{"compound": "Zr2Mo3Cr", "space_group": "No. 166", "method": "HSEsol+SOC", "calculated band gap [eV]": 0.00}
{"compound": "2H-CdI2", "space_group": "No. 164", "method": "rev-vdW-DF2", "lowest optical phonon at the zone centre (negative if imaginary) [cm⁻¹]": 55.46, "mean lattice thermal conductivity at 300 K [W/(m K)]": 0.878, "lattice thermal conductivity across the c axis at 300 K [W/(m K)]": 1.101, "lattice thermal conductivity along the c axis at 300 K [W/(m K)]": 0.431, "mean lattice thermal conductivity at 300 K with a single isotope of each element [W/(m K)]": 0.879}
{"compound": "Ca6TiS8", "space_group": "No. 225", "method": "GGA-PBEsol", "elastic constant C44 [GPa]": 29.54, "Poisson's ratio (Hill average)": 0.233, "longitudinal speed of sound in a polycrystal [km/s]": 6.308, "transverse speed of sound in a polycrystal [km/s]": 3.721, "elastic Debye temperature [K]": 432.3}
{"compound": "Si7Ge9", "space_group": "P3m1", "system": "+2.4% uniaxial strain along [0001], other dimensions held", "method": "WC", "energy relative to the unstrained cell [meV/atom]": 6.847, "uniaxial stress, positive in tension [GPa]": 4.189}
{"compound": "AlSiCN", "space_group": "No. 156", "system": "pressure: 8 GPa", "method": "LDA", "calculated band gap [eV]": 3.26}
{"compound": "Ta2Fe", "space_group": "P-3m1", "system": "at 2.5 GPa", "method": "PBEsol+SOC", "density of states within about 0.2 eV of the Fermi level [states/eV per atom]": 0.772}
{"compound": "AgRhPt2Al4", "space_group": "P4mm", "method": "HSE", "energy of formation [eV/atom]": -0.89}
{"compound": "ordered SrRu2Si1.5Ge0.5", "space_group": "No. 38", "method": "GGA-PBEsol", "remark": "doubtful: it relaxed to a cell whose proportions differ from the given one's by over 8%", "density of states within about 0.4 eV of the Fermi level [states/eV per atom]": 0.437, "shear modulus (Hill average) [GPa]": 65.55, "Young's modulus (Hill average) [GPa]": 158.8, "highest zone-centre vibration of the computed cell [cm⁻¹]": 410.4, "energy of mixing from SrRu2Ge2 and SrRu2Si2 in the I4/mmm structure [meV/atom]": -3.156, "Poisson's ratio (Hill average)": 0.211}